Within HSE06 hybrid DFT, TlAgTe3 (thallium silver telluride) (C2/c, No. 15) is found to have a theoretical band gap of 1.0 eV.
CuZn2GaTe4 (copper zinc gallium telluride) (I-42m, No. 121) (temperature: 900, carriers: holes, doping: 19) was studied in r2SCAN's bands with HSE06's correction to the gap (with spin-orbit coupling), where its theoretical band gap with SOC equals 1.48 eV.
Within r2SCAN meta-GGA, intermetallic Zr6MnBi2 (P-62m, No. 189) is found to have a mass density of 8.30 g/cm3, a ΔE vs. competing phases of -25 meV/atom, a cohesive energy of 5.00 eV per atom and a N(E_F) of 0.55 per eV per atom.
Within strained cells' levels (r2SCAN, without spin-orbit coupling), Sr3Al2As4 (strontium aluminum arsenide) (C2/c, No. 15) is found to have an electron deformation potential of 2.2 eV.
Within r2SCAN meta-GGA, Sc2CS (P6_3/mmc, No. 194) (temperature: 300) is found to have a four-phonon contribution to the total scattering rate of heat-carrying phonons at 300 K (BTE, r2SCAN) of 5.6 % and a r2SCAN BTE mean free path Λ_50 at 50% thermal conductivity accumulation at 300 K of 24.8 nm.
InGa2Te3 (C2/m) was studied in strained cells' levels (r2SCAN, without spin-orbit coupling), where its electron deformation potential equals 2.3 eV.
Within r2SCAN, for the best-conducting or the mean polarisation, intermetallic Nd2IrAg (P2_1/m, No. 11) (wavelength: 300, thickness: 10) (remark: above a zero of ε1 at 1.61 eV that is too damped to count) is found to have a lowest plasmon energy for the most conductive or the average polarisation of 11.92 eV.
LiGeSbTe3 (P3m1) was studied in r2SCAN+rVV10, where its formation enthalpy equals -0.3 eV per atom.
Within r2SCAN meta-GGA, V3Al2O (vanadium aluminum oxide) (P4_132, No. 213) (remark: the magnetic order is undecided) is found to have a magnetization M of 0.0 Bohr magnetons per atom.
Bi2SnTe4 (R-3m) was studied in Boltzmann equation in r2SCAN+rVV10, where its relative coherence contribution to the lattice thermal conductivity at 300 K (BTE, r2SCAN) equals 13.22 %, its anisotropy factor κ_lat(max)/κ_lat(min) at T = 300 K from the BTE with the r2SCAN meta-GGA equals 2.43, its lattice thermal conductivity along the least conductive direction at 300 K (BTE, r2SCAN) equals 0.60 W/(m K), its mean relative spectral width of the phonon modes at 300 K from Boltzmann transport theory at the r²SCAN level equals 3.04 % and its r2SCAN BTE lattice thermal conductivity at 300 K, averaged over x, y and z equals 1.16 W/(m K).
Ba2Cu3O5 (barium copper oxide) (Cmmm, No. 65) was studied in r2SCAN+U, where its theoretical lowest direct bandgap equals 1.44 eV and its theoretical band gap with SOC equals 1.09 eV.
tetradymite (Bi2Te2S) was studied in Boltzmann equation in r2SCAN+D4, where its relative coherence contribution to the lattice thermal conductivity at 300 K (BTE, r2SCAN) equals 5.90 %, its r2SCAN BTE lattice thermal conductivity at 300 K, averaged over x, y and z equals 1.94 W/(m K), its mean relative spectral width of the phonon modes at 300 K from Boltzmann transport theory at the r²SCAN level equals 3.18 %, its lattice thermal conductivity along the least conductive direction at 300 K (BTE, r2SCAN) equals 0.70 W/(m K) and its anisotropy factor κ_lat(max)/κ_lat(min) at T = 300 K from the BTE with the r2SCAN meta-GGA equals 3.69.
Within G0W0@HSE06 with spin-orbit coupling, intermetallic Ca3Mg4Sn4 (Immm, No. 71) is found to have an E_inv (G0W0, negative for inverted bands) of -0.35 eV and a G₀W₀ margin of the topological class of 0.35 eV.
Within r2SCAN meta-GGA, CuAlTe2 (I-42d) is found to have a hydrostatic piezoelectric charge coefficient of 0.0 pC/N, a largest shear component of the piezoelectric tensor d_ij of 1.3 pC/N, a largest squared coupling factor of the thickness-shear mode of 0.1 % and a sensor FOM (clamped thin film) of 0.5 GV/m.
Ni7SbAs2 (I4/mmm, No. 139) (element: Sb) was studied in PBEsol, harmonic, where its DFT-PBEsol per-axis ⟨u²⟩^(1/2) of Sb at T = 298 K equals 0.0719 Å.
Sc2Mg2Ag (I4/mmm) was studied in r2SCAN with the coupling to phonons, where its Sommerfeld coefficient γ (r2SCAN, SOC-corrected where applicable) equals 10.51 mJ/(mol K²).
The (001) surface of Ca4ZnO5 (I4/m) was studied in r2SCAN meta-GGA, where its specific surface energy equals 0.7 J/m².
Within r2SCAN+rVV10, the (10-13) facet of intermetallic NbBe2 (P6_3/mmc, No. 194) is found to have a specific surface energy of 2.9 J/m².
Hf7SiO16 (P1) was studied in PBE0, of the electrons alone, at long wavelengths, where its Δn equals 0.062 and its refractive index n equals 2.037.
La3Pd7Ge4 (lanthanum palladium germanide) (Immm, No. 71) was studied in r2SCAN meta-GGA, where its CIELAB a* − b* equals 0.5.
Within Boltzmann equation in the hybrid HSE06, TiCrSbO6 (P4_2nm, No. 102) is found to have an off-diagonal fraction κ_OD/κ_L at 300 K from phonon Boltzmann transport at the HSE06 level of 2.35 % and an average phonon linewidth as a percentage of frequency at 300 K from a BTE calculation at the HSE06 level of 1.10 %.
Within r2SCAN meta-GGA, the (001) facet of Ti8ON3 (Cmmm, No. 65) is found to have a specific surface energy of 2.6 J/m².
gadolinium gallium garnet (GGG) was studied in r2SCAN, with HSE06's ε∞, where its ω_max(Γ) with LO–TO splitting equals 734 cm-1.
NaPb4S5 (Immm) was studied in G0W0@r2SCAN, where its Fermi-level band narrowing in r2SCAN-based single-shot GW equals -2 %, its occupied bandwidth from G₀W₀ on top of r²SCAN equals 4.90 eV and its quasiparticle renormalization factor Z at E_F from G₀W₀ on top of r²SCAN equals 0.67.